Calculated properties

[r²SCAN ΔSCF on r²SCAN+rVV10 geometries] hydroxylated (-111) face of monoclinic-phase HfO2 bearing 2.3 terminal and 2.3 bridging OH groups per square nanometer, surface Hf atom (bonded to 7 O, and to Br of the adsorbate; 2.2 Å below the adsorbate-free surface's top heavy atom; one of 2 alike) beside intact adsorbed SiBr4, coverage 0.76 × 10¹⁴ cm⁻² (remark: its lab check passed, but had no case like this; partly dissociated, with a bond stretched by over 18%; its calibration, in a metal, may not carry over; at best metastable, as a reacted form is lower; less sure for a transition metal in a compound): Hf 4f7/2 binding energy (referenced to the vacuum level of the adsorbate-free surface, calibrated to one measured line) = 21.47 eV